Calculations on the gas-phase reaction Si(CH3)3(N(CH3)2) + SiH(OSiH3)3 → Si(CH3)3(Si(OSiH3)3) + HN(CH3)2 (second reactant: a molecular model of a hydride; surface modeled: silica) with ωB97M-V//ωB97X-D3(BJ) (remark: not checked against measurements) yield a heat of reaction ΔH at 298 K of 74.0 kJ mol⁻¹, a Δ$_{r}$G(100 °C, 1 bar) of 74.5 kJ mol⁻¹, a Δ$_{r}$G(200 °C, 1 bar) of 75.0 kJ mol⁻¹, a Δ$_{r}$G(300 °C, 1 bar) of 75.6 kJ mol⁻¹ and a Δ$_{r}$G(400 °C, 1 bar) of 76.3 kJ mol⁻¹.
Calculations on the gas-phase reaction MoF6 + SiH3NHSiH3 → Mo(N(SiH3)2)F5 + HF (second reactant: a molecular model of an imide bridge; surface modeled: silicon nitride) with ωB97M-V//ωB97X-D3(BJ) (remark: not checked against measurements) yield a heat of reaction ΔH at 298 K of 25.5 kJ mol⁻¹, a Δ$_{r}$G(100 °C, 1 bar) of 31.2 kJ mol⁻¹, a Δ$_{r}$G(200 °C, 1 bar) of 32.6 kJ mol⁻¹, a Δ$_{r}$G(300 °C, 1 bar) of 33.9 kJ mol⁻¹ and a Δ$_{r}$G(400 °C, 1 bar) of 35.1 kJ mol⁻¹.
Calculations on the gas-phase reaction BH2(OiPr) → BH2(OH) + propene with CCSD(T)//PBE0-D3(BJ) (remark: not checked against measurements) yield a heat of reaction at 298 K (ΔH, negative if exothermic) of 66.0 kJ mol⁻¹.
Calculations on the gas-phase reaction GaI3 + H2S → GaI2(SH) + HI with ωB97M-V//PBE0-D3(BJ) in PySCF (remark: not checked against measurements) yield a heat of reaction at 298 K (ΔH, negative if exothermic) of 35.1 kJ mol⁻¹.
Calculations on the gas-phase reaction InEt → InH + C2H4 with ωB97M-V//PBE0-D3(BJ) (remark: not checked against measurements) yield a heat of reaction at 298 K (ΔH, negative if exothermic) of 99.1 kJ mol⁻¹, a Δ$_{r}$G (298 K, 1 bar) of 63 kJ mol⁻¹, a Δ$_{r}$G (500 K, 1 bar) of 38 kJ mol⁻¹ and a Δ$_{r}$G (700 K, 1 bar) of 14 kJ mol⁻¹.
With rev-vdW-DF2//PBE0-D3(BJ), we obtain for the gas-phase reaction Rh(hfac)(CO)2 → Rh(hfac)(CO) + CO (hfac: hexafluoroacetylacetonate) (remark: not checked against measurements) a ΔH$_{rxn}$ at 298 K of 231.6 kJ mol⁻¹.
With ωB97M-V//PBE0-D3(BJ), we obtain for the gas-phase reaction InH2(NCO) → InH + HNCO (remark: not checked against measurements) a heat of reaction at 298 K (ΔH, negative if exothermic) of 80.7 kJ mol⁻¹, a Δ$_{r}$G (298 K, 1 bar) of 44 kJ mol⁻¹, a Δ$_{r}$G (500 K, 1 bar) of 18 kJ mol⁻¹ and a Δ$_{r}$G (700 K, 1 bar) of -8 kJ mol⁻¹.
Calculations on the gas-phase reaction SiMe3(NC4H8) + NH3 → SiMe3(NH2) + pyrrolidine (NC4H8: pyrrolidino) with PBE0-D3(BJ) (remark: not checked against measurements) yield a heat of reaction at 298 K (ΔH, negative if exothermic) of 8.2 kJ mol⁻¹ and a ΔS$_{rxn}$ at 298 K and 1 bar of 29 J/(mol K).